Calculated properties

When amorphous Sb6Se58Te36 is calculated with r2SCAN+rVV10 (remark: a learned potential made the glass), the material density is 5.012 g/cm³, the Young's modulus is 15.7 GPa, the average number of nearest neighbors per atom is 2.16, the average bond length is 2.586 Å and the ΔE_form is 0.0695 eV atom⁻¹.

We ran a learned potential on amorphous As25Si20Ge15S40 and found that its mass density ρm is 2.862 g/cm³, its total atomic number density is 35.86 atoms/nm³ and its average number of nearest neighbors per atom is 2.945.

We ran r2SCAN+rVV10 on amorphous Ge25Te50S25 (remark: a learned potential made the glass) and found that its material density is 4.578 g/cm³, its Young's modulus is 18.9 GPa, its average number of nearest neighbors per atom is 2.54, its average bond length is 2.513 Å and its ΔE_form is -0.0554 eV atom⁻¹.

We ran r²SCAN on amorphous Cu₇₅Ta₂₀P₅ alloy (remark: a learned potential made the glass) and found that its material density is 10.78 g/cm³, its average number of nearest neighbors per atom is 12.1, its average bond length is 2.634 Å and its ΔE_form is 0.0632 eV atom⁻¹.

We ran r2SCAN+rVV10 on a-La₂O₃-HfO₂-PbO-TeO₂ (41.8 mol% La₂O₃, 7.1 mol% PbO and 7.1 mol% TeO₂, balance HfO₂) (remark: a learned potential made the glass) and found that its material density is 7.153 g/cm³, its Young's modulus is 89.7 GPa, its cation coordination number (mean) is 6.24, its average bond length is 2.340 Å and its ΔE_form is -3.50 eV atom⁻¹.

When a-Al₂O₃-Y₂O₃-La₂O₃-SiO₂ (33.8 mol% Y₂O₃, 16 mol% La₂O₃ and 12.2 mol% SiO₂, balance Al₂O₃) is calculated with a learned potential, the mass density ρm is 4.445 g/cm³, the total atomic number density is 72.97 atoms/nm³ and the mean coordination number (CN) of cations is 5.519.

When a-Sb₅₀Se₃₃As₁₇ is calculated with r2SCAN+rVV10 (remark: a learned potential made the glass), the material density is 5.605 g/cm³, the Young's modulus is 28.1 GPa, the average number of nearest neighbors per atom is 2.80, the average bond length is 2.709 Å and the ΔE_form is -0.0391 eV atom⁻¹.

We ran r²SCAN on amorphous Fe75B10P10Co5 (remark: a learned potential made the glass) and found that its material density is 7.282 g/cm³, its average number of nearest neighbors per atom is 12.2, its average bond length is 2.516 Å and its ΔE_form is -0.0398 eV atom⁻¹.

We ran r2SCAN+rVV10 on a-Ta₂O₅-HfO₂-Al₂O₃-Nb₂O₅ (38.1 mol% Ta₂O₅, 11.9 mol% Al₂O₃ and 8.7 mol% Nb₂O₅, balance HfO₂) (remark: a learned potential made the glass) and found that its material density is 7.035 g/cm³, its Young's modulus is 95.5 GPa, its cation coordination number (mean) is 5.53, its average bond length is 1.981 Å and its ΔE_form is -3.18 eV atom⁻¹.

We ran r2SCAN+rVV10 on a-Si₀.₆₉Ca₀.₃₁OxNy (N/(N+O) = 0.45) (remark: a learned potential made the glass) and found that its material density is 2.888 g/cm³, its Young's modulus is 112 GPa, its cation coordination number (mean) is 4.63, its average bond length is 1.997 Å and its ΔE_form is -2.23 eV atom⁻¹.

When amorphous Zn62Ge30In8 oxide is calculated with r2SCAN+rVV10 (remark: a learned potential made the glass), the material density is 5.233 g/cm³, the Young's modulus is 81.0 GPa, the cation coordination number (mean) is 4.33, the average bond length is 1.938 Å and the ΔE_form is -1.66 eV atom⁻¹.

We ran r2SCAN+rVV10 on amorphous ZrO₂-doped Ta₂O₅ (23 mol% ZrO₂) (remark: a learned potential made the glass) and found that its material density is 7.261 g/cm³, its average bond length is 1.978 Å and its ΔE_form is -3.09 eV atom⁻¹.